Within HSE06, the Li$_{Al}$–V$_{N}$ center in wurtzite AlN (charge +2, spin 1/2, about Cs symmetry, nucleus: Al with 4 N at 1.87 to 1.88 Å, 1.88 Å from the atom with the most spin) (remark: the isotropic part lacks core polarization) is found to have an isotropic ²⁷Al HFCC of -28.5 MHz and an axial part b of the aluminum-27 hyperfine interaction (A∥ = A$_{iso}$ + 2b) of 1.33 MHz.
Hf on Al's site next to Si on Al's site in α-Al2O3 [R-3c] (charge +1, spin 1/2, about C3 symmetry, nucleus: Al with 6 O at 1.81 to 2.01 Å, 3.8 Å from the atom with the most spin, mean of 3 alike) was studied in PBEsol on HSE06 geometries (remark: this charge is never the stable one; the isotropic part lacks core polarization), where its isotropic ²⁷Al HFCC equals 12.4 MHz and its axial part b of the aluminum-27 hyperfine interaction (A∥ = A$_{iso}$ + 2b) equals 0.94 MHz.